| Formula | System | Method | Rh–ligand Wiberg bond order (carboxyl O donor) | Minimum Rh–water Wiberg bond order | WBI_max(Rh–OH₂) |
|---|---|---|---|---|---|
| aqueous [Rh(C2H3O2)(H2O)5]²⁺ | octahedral, singlet, ligand bound by 1 carboxyl O; ligand, in any protonation state: acetate | ωB97M-V/SMD//B3LYP-D4 with no outer waters | 0.48 | 0.30 | 0.41 |